DFT results

When gaseous PdOF⁻ (triplet, anion of: fluorooxopalladium) is calculated with ωB97X-D3(BJ), the Pd-O distance is 1.782 Å, the Pd-F distance is 1.978 Å and the F-Pd-O angle is 180 degrees.

We ran scalar-relativistic MP2 on a neutral Cr atom interacting with a neutral Mo atom in vacuum (lowest electronic state found, relative to the separated-atom limit) (remark: not checked against measurements; less sure, as one determinant describes the pair poorly) and found that its interaction energy (0.5 Å apart) is 1664.3 eV and its interaction energy (1.6 Å apart) is 0.495 eV.

When the reaction H* + H* → H2(g) (recombinative desorption) at the two atoms of one dimer (Si-H and Si-H) on otherwise clean silicon (001)-2×1 surface with one carbon atom just beneath the site (lateral cell area of 2.36 nm²) is calculated with r2SCAN+rVV10, the H-H distance at the transition state (a bond that the reaction forms) is 0.94 Å, the Si-H distance at the transition state (a bond that the reaction breaks, shorter of two) is 1.70 Å, the Si-H distance at the transition state (a bond that the reaction breaks, longer of two) is 2.16 Å and the lower bound on the transition state's imaginary frequency is 744 cm-1.

We ran r2SCAN meta-GGA on an In atom (bonded to 6 O; 3.78 Å from the defect) at an O vacancy holding one H (charge +1; as H on metal; the missing O was bonded to 3 In; nearest metals In at 2.0 Å, In at 2.2 Å, In at 2.3 Å, Ga at 3.2 Å and Zn at 3.6 Å) in low-density amorphous structure of InGaZnO<sub>4</sub> at 4.75 grams per cubic centimetre (remark: such values missed their lab check, which had only other elements; a learned potential made the glass) and found that its quadrupole coupling C_Q of ¹¹⁵In is -243 MHz and its field-gradient asymmetry η is 0.81.

When the gas-phase ion-pair formation e⁻ + TeCl(OMe) → Te(OMe)⁺ + Cl⁻ + e⁻ is calculated with CCSD(T)//ωB97X-D3(BJ) (remark: not checked against measurements), the thermochemical threshold energy at 0 K is 7.51 eV.

When the gas-phase dissociation Mn(MeCp)⁻ → Mn + MeCp⁻ is calculated with ωB97M-V//ωB97X-D3(BJ) (remark: not checked against measurements), the dissociation energy at 0 K is 1.22 eV.

We ran r2SCAN+rVV10 on one Ne atom in a-Nb<sub>2</sub>O<sub>5</sub> (at rest in the lowest-energy site of one cell, centered 2.88 Å from the nearest atom of the pristine glass, shortest contact Ne–O 2.89 Å) (remark: a learned potential made the glass) and found that its Bader charge of Ne is -0.02 e, its largest displacement of an atom of the glass is 0.01 Å and its strain energy of the glass is 0.00 eV.

When the ligand transfer F* + SiCl2(CH3)2 → Cl* + SiFCl(CH3)2, which hands Cl to a top Zr atom (originally bonded to 5 F and 3 O) on fluorinated (-111) surface of monoclinic ZrO<sub>2</sub> with 18.0 F atoms per nm² (A = 1.33 nm² per surface cell) is calculated with HSE06-D3(BJ)//r2SCAN+rVV10 (remark: r2SCAN+rVV10 missed its lab check on barriers; the product has a lower form; the starting site has a lower form; the surface is metastable, as it has a lower form), the overall barrier (largest rise from any state to a later one, desorption included) is 1.41 eV.

We ran transition-state theory on r2SCAN+rVV10 on pivalic acid adsorbed on amorphous SiO<sub>2</sub> film surface with an areal OH density of 4.1/nm² (cell footprint 1.45 nm², gas pressure set to 10 Pa) (remark: not checked against measurements; one patch of a glass that a learned potential made; the slab has a lower form) and found that its log10 of the equilibrium fractional coverage by the intact molecule, ignoring reactions (250 °C) is -2.6.

When scandium incorporated on the silicon sublattice in β-Si<sub>3</sub>N<sub>4</sub> (space group P6<sub>3</sub>/m, #176) (-1 charge state, excluding phonon scattering by free carriers, isotropic average) is calculated with PBEsol (partly with r2SCAN force constants) + T-matrix and Boltzmann transport (remark: the same calculation in r2SCAN missed its lab check on dopants that give free carriers; the defect's scattering is probably a little low; rough, as it's largely extrapolated to long waves; this method makes the pure crystal's conductivity far too high), the lattice thermal conductivity at 300 K (1e21 defects/cm³) is 25.2 W/(m K).

When the TiCl<sub>4</sub> + H<sub>2</sub>O dissociation channel of the isolated TiCl<sub>4</sub>(OH<sub>2</sub>) molecule is calculated with ωB97M-V//ωB97X-D3(BJ) (remark: not checked against measurements), the bond dissociation energy at 0 K is 0.32 eV.

When Si (Fd-3m) with Sn on 3.12% of the Si sites (1.5×10²¹ cm⁻³) (periodic array of neutral dopants, at the undoped r2SCAN lattice) is calculated with r2SCAN meta-GGA, the mean linear lattice strain if the cell were freed is 0.621 % and the linear lattice strain per dopant density is 4.01 Å³.

We ran r2SCAN with HSE06 band edges on silicon at an interstitial site in zinc-blende BP (space group F-43m, #216) (remark: a lower state may be missing; a further charge may be stable) and found that its highest stable charge is 2 e and its lowest stable charge is 0.00 e.

When La-doped wurtzite GaN with La on 16.7% of cation sites (0 GPa, Ga<sub>40</sub>La<sub>8</sub>N<sub>48</sub> quasirandom supercell, single configuration) is calculated with DFT (PBEsol) (remark: not checked against measurements), the static permittivity perpendicular to c (at fixed strain) is 13.45 and the static permittivity along c (at fixed strain) is 15.40.

We ran rev-vdW-DF2 on adsorbed ScCl on Al<sub>3</sub>Sc(111) (mixed Al/Sc termination, N precoverage 12.1 nm⁻²) (lateral cell area: 1.16 nm²) (remark: this method missed its lab check on clean surfaces; the surface itself rearranges; the layer has a lower arrangement that the search missed; may include a further rebuilding of the surface) and found that its formation energy (against Sc(s), HCl(g) and H2(g)) is -5.00 eV and its change in adsorption energy from the clean surface (positive if weaker) is -2.70 eV.

We ran r2SCAN+rVV10 on Cu_5/CH<sub>3</sub>–Si(111) (one CH<sub>3</sub> on each top-layer Si atom) (energetically preferred 3D or upright adsorption geometry) (remark: may include a change of the surface itself) and found that its shortest Cu-Cu distance within the cluster is 2.29 Å, its shortest distance to a surface H atom is 1.94 Å, its net Bader charge on the cluster is 0.00 e, its net Hirshfeld spin moment on the cluster is 0.9 μB and its adhesion energy against the free cluster frozen in this shape (positive if bound) is 1.15 eV.